crystal  symmetry  case  theory  remark  substitution energy [eV]
Al2 N4 Sc1 Y1  No. 160  Sr_Y center, substitution level 1/4  optPBE-vdW  doubtful: it includes the strain energy of another functional's geometry  3.8